When a neutral v<sub>N</sub> center (site 5 of 5) in ordered Ga<sub>0.4</sub>Al<sub>0.6</sub>N (R3m) (40 atoms per supercell, pure elements as reference) is calculated with r2SCAN meta-GGA, the energy of formation is 5.8 eV. We ran PET-MAD-S 1.6 (machine-learned potential) on a (010)-oriented surface of C2 Sc2 V1 (C2/c) (4.8 Å thick) and found that its surface energy is 2.2 J/m2. We ran r2SCAN meta-GGA on Ga5 Mn1 Zr1 (P4/mmm) and found that its density of electronic states g(E) within roughly 0.4 eV on either side of the Fermi level is 0.384 states/eV per atom, its spin polarization near the Fermi level is -7.64 % and its maximum spin magnetic moment on a single atom is 2.738 μ_B. We ran DFT (PBEsol) on La8Ag2Al (C2/m) and found that its density of electronic states g(E) within roughly 0.4 eV on either side of the Fermi level is 1.127 states/eV per atom, its G<sub>H</sub> is 10.76 GPa, its isotropic Young's modulus in the Voigt–Reuss–Hill (VRH) scheme is 29.62 GPa, its VRH Poisson's ratio is 0.376, its aggregate compressional wave velocity V<sub>P</sub> is 2.820 km s⁻¹ and its aggregate shear-wave velocity V<sub>S</sub> is 1.255 km s⁻¹.